First-principles data

Q: What does rev-vdW-DF2 give for the band of the Si-H stretch of SiH bonded to three Si (one mode per cell) at the reacting site before the step Si-H* + HfCl4 → Si-Cl* + HfHCl3 on 2×1-reconstructed (100) face of silicon with one hydrogen atom chemisorbed on every dimer atom (A_cell = 1.2 nm²)?
A: The average length of the stretching bonds is 1.505 Å.

Task: estimate the DFT (PBEsol) result for the band of the Si-O stretch of OH bonded to Si (mixed with the bend of OH bonded to Si; motion of the slab's own bonds; 4 modes per cell) at the reacting site before the step O-H* + Ru(EtCp)(dmpd) → O-Ru(EtCp)* + Hdmpd (dmpd = 2,4-dimethylpentadienyl) on (101)-oriented alpha-cristobalite SiO2 with 4.9 Q3 Si-OH surface sites per nm² (A_cell = 1.6 nm²).
Answer: average length of the stretching bonds 1.641 Å

Task: estimate the r2SCAN+rVV10 result for the band of the N-H stretch of weakly hydrogen-bonded NH bonded to two Si (one mode per cell) at the reacting site before the step N-H* + Hf(NEtMe)4 → N-Hf(NEtMe)3* + HNEtMe on β-Si3N4(0001) covered with NH2 (6.0 nm⁻²) and NH (6.0 nm⁻²) (A_cell = 1.5 nm²).
Answer: average length of the stretching bonds 1.021 Å, Cartesian interatomic force constant along the bond 38.2 eV/Å² and length of the H···N hydrogen bond 2.24 Å